First-principles data

Compound & Case & Method & Remark & Result \\
\hline
Mg replacing Ni at the Σ5 (310) symmetric tilt boundary about [001] in fluorite-structured NiSi2 & Ni-site substitution at the site of greatest compression, GB area per solute 0.92 nm² & r2SCAN & not checked against measurements & segregation energy relative to a substitutional site in bulk NiSi2 (negative = favorable segregation) -0.24 eV \\
Cu in place of Si at the coincident-lattice interface between the Si-terminated (111) face of NiSi2 and the N-terminated (111) face of TiN & 1 solute per 0.88 nm², 7:12 surface unit cell match, twist angle 10.9°, TiN strain -2.8% and -2.8% & PBEsol & not checked against measurements; an idealized interface, with no sites tried inside the TiN & min E_seg vs. substitutional solute in bulk NiSi2 (E_seg < 0: segregation favored) 0.57 eV \\
Cl atom occupying an interfacial Si site in the NiSi2(111)/3C-SiC(111) coincidence structure (both slabs Si-terminated) & on the highest-compression Si site, 1 solute per 1.13 nm², 9:13 surface-cell ratio, 13.9° in-plane rotation, SiC under 2.9% and 2.9% strain & r2SCAN & not checked against measurements; an idealized interface, with no sites tried inside the SiC & segregation energy relative to a substitutional site in bulk NiSi2 (negative = favorable segregation) 1.10 eV \\